With r²SCAN+rVV10//rev-vdW-DF2, we obtain for the bond scission of adsorbed BH2F that gives BH2* and F* on iridium (100) (remark: the same calculation in rev-vdW-DF2 missed its lab check; the path may rise further; only an estimate, as no saddle converged; a reactant or product has no intact minimum; further bonds break past the saddle) an E_TS − E(gas-phase reactant) of -0.18 eV.
Calculations on a Zn atom (bonded to 4 O at 1.93 to 1.99 Å) (the lower in coupling of 2 such) in amorphous ternary oxide containing gallium and zinc in a mole ratio of 1 to 2 (quenched structure 6, no defects) with r2SCAN meta-GGA (remark: such values missed their lab check; a learned potential made the glass; the sign means little, as η is near 1) yield a QCC C_Q for Zn-67 of -13.0 MHz and an EFG tensor asymmetry of 0.91.
With CCSD(T)//ωB97X-D3(BJ), we obtain for the gas-phase ligand exchange W(CH3)6 + GeH4 → WH(CH3)5 + GeH3CH3 (remark: not checked against measurements) an enthalpy change of the reaction at 298 K of -29.6 kJ mol⁻¹.
Calculations on solid Ce(C13H32N3Si2)(hmds)2 (C13H32N3Si2 has SMILES CC(C)N=C([N-]C(C)C)N([Si](C)(C)C)[Si](C)(C)C) (crystalline molecular solid, P21/c symmetry, primitive-cell Z = 4) with rev-vdW-DF2 (remark: this method missed its lab check on differences between like compounds; this functional's sublimation energies depend on the pseudopotentials) yield a static sublimation energy without vibrational contributions of 165.8 kJ mol⁻¹, a heat of sublimation at 298 K (approximated as static energy − 2RT) of 160.8 kJ mol⁻¹, a rigid-molecule static sublimation energy (in-crystal molecular geometry) of 180.7 kJ mol⁻¹ and a conformational energy change from the in-crystal to the relaxed gas-phase geometry of -14.9 kJ mol⁻¹.
With DFT (PBEsol), we obtain for H diffusion along the Σ11 (332)[1-10] symmetric tilt grain boundary in bcc Mo (remark: the same calculation in r2SCAN missed its lab check) an activation energy for migration of interstitial H along [1-10] of 0.81 eV and an activation energy for migration of interstitial H along [11-3] of 0.31 eV.
Calculations on the reaction Si3H8* → SiH3SiHSiH3* + H* on Si-terminated C54-TiSi2(111) precovered with 3.9 (Cp) per nm² (1.82 nm² cell) with harmonic transition-state theory on optB88-vdW//rev-vdW-DF2 (remark: the same calculation in rev-vdW-DF2 missed its lab check on clean surfaces' barriers; it may split as it lands; the layer has a lower arrangement that the search missed; the surface itself rearranges; the layer rearranges into a higher form than its reference, and a lower one may exist; the barrier may be too low, as DFT didn't follow the whole path) yield a log10 k_fwd (s⁻¹) at 200 °C of -10.5, a log10 k_fwd (s⁻¹) at 300 °C of -6.7 and a log10 k_fwd (s⁻¹) at 400 °C of -4.0.
With rev-vdW-DF2, we obtain for COOH* on Ru(10-15) bearing 1.2 pre-adsorbed 1,3-cyclohexadiene (chd) molecules per nm² (1.69 nm² cell, chd: 1,3-cyclohexadiene) a shortest O-Ru distance (adsorbate O, surface Ru) of 2.11 Å, a shortest C-Ru distance (adsorbate C, surface Ru) of 2.03 Å, a largest O-C bond length inside the adsorbate of 1.35 Å and a d_O–H of the adsorbed species of 0.98 Å.
With HSE06 hybrid DFT, we obtain for a near-interface V_Si at Al2O3/4H-SiC(0001) (depth 3.3 Å in 4H-SiC from interface 1, Si-face (0001) 4H-SiC/Al2O3, 4-fold C-coordinated site) (remark: one site in one model; this method missed its lab check) an A_iso(C-13) at the site of maximum spin density, q = -3 of 131.0 MHz.
With r²SCAN on HSE06 geometries, we obtain for the Sc_Hf–Si_Hf center in monoclinic HfO2 (P21/c) (charge -2, spin 1/2, about C1 symmetry, nucleus: Hf with 7 O at 2.03 to 2.25 Å, 3.44 Å from the atom with the most spin) a net spin within the atom's Voronoi cell of 0.010 electrons.
Calculations on interstitial O in amorphous In-Ga-Zn oxide (In:Ga:Zn = 1:4:1) (at a site where it rests at charge 0 as a peroxide ion, with O bonded to Ga at 1.94 Å, In at 2.22 Å, and O bonded to Ga at 1.93 Å, Ga at 2.27 Å, Fermi level at the conduction band minimum, against ½O2) with HSE06 hybrid DFT (remark: a learned potential made the glass; not checked against measurements, and a related check on crystals missed; a single hole may be bound too weakly; one site in one model; a lower form of another sort isn't counted) yield a formation energy in charge state -1 of -0.12 eV.
With rev-vdW-DF2, we obtain for the reaction Mo(NH)Br4* → Mo(HBr)NBr3* on Mo/N-terminated β-Mo2N(001) (remark: this method puts whole depositions too far uphill) a ΔE_rxn (species adsorbed separately) of 1.37 eV.
Calculations on the reaction HF(g) → HF(surface, split or whole) on fluorinated α-Al2O3(0001) (15.3 bridging F/nm²) after adsorption of 5.8 HF/nm² (1.37 nm² supercell) with HSE06//r²SCAN+rVV10 (remark: not checked against measurements; a rebuilt layer, which a real surface needn't reach) yield a mean ΔE_rxn from zero up to this coverage of -0.63 eV and an avg. reaction energy, initial coverage 4.4 nm⁻², final coverage as stated of -0.61 eV.
With r²SCAN+rVV10, we obtain for the InMe3/Ni(100) adsorption system with no coadsorbates (coverage 1.04 per nm², reacted: split into InCH3 (on Ni) and 2 × CH3 (on Ni), 2 In-C bonds opened) (remark: this method missed its lab check; other products may be lower) a reactive chemisorption energy, gas-phase reference (negative = exothermic) of -3.38 eV.
With LC-ωPBE-D3(BJ)/SMD//B3LYP-D4, we obtain for Si(OSiH3)(OH)2–OSiH3 + H2O (aqueous Si–O cleavage, SiO2 cluster model) (pure water, 6 explicit water molecules added, via the associative pathway) (remark: this method missed its lab check; the change with temperature is unreliable) a base-10 logarithm of the per-bond Eyring rate (s⁻¹) in neat water at 80 °C of 0.1 and a base-10 logarithm of the per-bond Eyring rate (s⁻¹) in neat water at 160 °C of 0.4.
With DD-r²SCAN, we obtain for B on C's site next to S on C's site in C (Fd-3m) (in its lowest form at each charge) an algebraically smallest eigenvalue of P_ij, the elastic dipole tensor, in the +1 charge state with E_F at the valence-band edge (positive if the crystal expands) of 24.7 eV, a P_2 (principal elastic dipole components ordered P_1 ≤ P_2 ≤ P_3, positive = expansive), q = +1, E_F = E_VBM of 26.5 eV and an elastic dipole tensor, max. principal value (q = +1, E_F at VBM, > 0 for expansion) of 26.5 eV.
Calculations on an O atom (bonded to 4 In; 3.97 Å from the defect) at interstitial H (charge -1; as a hydroxyl; nearest metals In at 2.4 Å, In at 2.6 Å, In at 2.6 Å, In at 2.9 Å and In at 2.9 Å) in In2O3 in the amorphous phase with HSE06 on r²SCAN geometries (remark: such values missed their lab check; a learned potential made the glass; it may ionize in a larger cell; metals trap two of the electrons, and in HSE06 such forms are almost never as stable as charge +1; includes a lasting rearrangement of the glass; the sign means little, as η is near 1) yield a C_Q (e²qQ/h) of ¹⁷O of -1.60 MHz.